Calculated properties

optPBE-vdW predicts that La6Cu3Zn10In2Ga9 (P2, #3) (far pair) (remark: doubtful: it includes the strain energy of another functional's geometry) has an interaction energy of the pair (negative for attraction) of 0.146 eV. HSE06 gives In6ReSe7 (R3, #146) (close pair) (remark: doubtful: it includes the strain energy of another functional's geometry) an interaction energy of the pair (negative for attraction) of -2.362 eV. PBEsol gives Pd11SiIn4 (Immm, #71) (middle pair) (remark: doubtful) an interaction energy of the pair (negative for attraction) of -0.703 eV. HSE06 predicts that SrMo15 (R-3m) (close pair) (remark: doubtful: it includes the strain energy of another functional's geometry) has an interaction energy of the pair (negative for attraction) of -0.899 eV. PBEsol predicts that Sr6Y3CdAg5 (Cmmm, #65) (close pair) (remark: doubtful) has an interaction energy of the pair (negative for attraction) of -0.006 eV. r²SCAN gives ZnCo5Al3Si6 (C2/m, #12) (middle pair) (remark: doubtful) an interaction energy of the pair (negative for attraction) of 0.507 eV. r²SCAN predicts that Ga7Al7O12F2 (R-3, #148) (far pair) (remark: doubtful) has an interaction energy of the pair (negative for attraction) of 0.319 eV. HSE06 predicts that Y11ScPd2Ni2 (P1, #1) (close pair) (remark: doubtful: it includes the strain energy of another functional's geometry) has an interaction energy of the pair (negative for attraction) of -0.083 eV. r²SCAN gives Rb2Sr4Bi2O9F (Cm, #8) (far pair) (remark: doubtful: the cells may differ in a second way, such as a distortion that only some of them made, so their differences needn't come from the stated change) an interaction energy of the pair (negative for attraction) of -1.682 eV. PBEsol predicts that YHf5In8 (Cmmm) (close pair) (remark: doubtful: the result may have an error that comes from the set-up or the analysis) has an interaction energy of the pair (negative for attraction) of -0.182 eV. OFR2 gives Y2Pd6PS7 (Cm, #8) (close pair) (remark: doubtful: it includes the strain energy of another functional's geometry) an interaction energy of the pair (negative for attraction) of -0.022 eV. HSE06 gives Ti11PdIr4 (Cc, #9) (far pair) (remark: doubtful: it includes the strain energy of another functional's geometry) an interaction energy of the pair (negative for attraction) of 0.218 eV. HSE06 gives Mg7CuPb4 (Imm2) (close pair) (remark: doubtful: it includes the strain energy of another functional's geometry) an interaction energy of the pair (negative for attraction) of 0.037 eV. r²SCAN predicts that La4Pt2Pd6Al7Ni (P-42m, #111) (far pair) (remark: doubtful) has an interaction energy of the pair (negative for attraction) of -0.134 eV. PET-MAD-S 1.6 (machine-learned potential) predicts that Zn2Au10Ga9Sb9 (Cm, #8) (middle pair) has an interaction energy of the pair (negative for attraction) of -0.059 eV. HSE06 gives Ca4Pt8Al5GaSi2 (C2, #5) (close pair) (remark: doubtful: it includes the strain energy of another functional's geometry) an interaction energy of the pair (negative for attraction) of 0.004 eV. PBEsol predicts that Ir6Cu6Al11Ga (Cm, #8) (far pair) (remark: doubtful: the cells may differ in a second way, such as a distortion that only some of them made, so their differences needn't come from the stated change) has an interaction energy of the pair (negative for attraction) of 0.008 eV. r²SCAN gives Sr4CaB3PN5 (P4/mmm, #123) (close pair) (remark: doubtful: the cells may differ in a second way, such as a distortion that only some of them made, so their differences needn't come from the stated change) an interaction energy of the pair (negative for attraction) of 1.871 eV. r²SCAN gives Pd6Bi5AsSb2 (P1, #1) (close pair) (remark: doubtful: it includes the strain energy of another functional's geometry) an interaction energy of the pair (negative for attraction) of -0.312 eV. r2SCAN+rVV10 gives Ni6V6O19Cl2 (P1, #1) (close pair) (remark: doubtful: it includes the strain energy of another functional's geometry) an interaction energy of the pair (negative for attraction) of -0.723 eV. PBEsol gives Ir2W2PO9 (P1, #1) (close pair) (remark: doubtful: the cells may differ in a second way, such as a distortion that only some of them made, so their differences needn't come from the stated change) an interaction energy of the pair (negative for attraction) of -0.976 eV. TM predicts that Bi3Sb3O3AsS5 (Cm, #8) (close pair) (remark: doubtful: it includes the strain energy of another functional's geometry) has an interaction energy of the pair (negative for attraction) of -0.092 eV. r²SCAN gives Mg4Pd9AuP4 (Cm, #8) (close pair) (remark: doubtful) an interaction energy of the pair (negative for attraction) of 0.763 eV. HSE06 gives Ti2Nb6GaB7 (Fmm2, #42) (middle pair) (remark: doubtful: it includes the strain energy of another functional's geometry) an interaction energy of the pair (negative for attraction) of -0.292 eV. PET-OMAD-S (machine-learned potential) gives LaZr7Si4 (C2, #5) (middle pair) an interaction energy of the pair (negative for attraction) of -0.186 eV. r²SCAN predicts that Ba2Sr2Ge2AsSe7 (P1, #1) (close pair) (remark: doubtful: the reference from which the result counts may be unsound) has an interaction energy of the pair (negative for attraction) of -0.993 eV. vdW-DF-cx gives Sc4In2Al2ON7 (R3m) (far pair) (remark: doubtful: it includes the strain energy of another functional's geometry) an interaction energy of the pair (negative for attraction) of 0.492 eV. HSE06 predicts that Sc4ZnPt7 (C2, #5) (far pair) (remark: doubtful: it includes the strain energy of another functional's geometry) has an interaction energy of the pair (negative for attraction) of 0.330 eV. HSE06 predicts that ZrSc7Pt4Zn2 (Cm, #8) (middle pair) (remark: doubtful: it includes the strain energy of another functional's geometry) has an interaction energy of the pair (negative for attraction) of -0.202 eV. PBEsol+D3 gives In2Al9GeAs2Sb10 (P3m1, #156) (middle pair) (remark: doubtful: it includes the strain energy of another functional's geometry) an interaction energy of the pair (negative for attraction) of 0.051 eV. r²SCAN predicts that Mn6Co6WGe5 (Cm, #8) (close pair) (remark: doubtful: it includes the strain energy of another functional's geometry) has an interaction energy of the pair (negative for attraction) of -0.755 eV. HSE06 gives Mn3Al9Ga (Cm) (close pair) (remark: doubtful: it includes the strain energy of another functional's geometry) an interaction energy of the pair (negative for attraction) of -0.025 eV.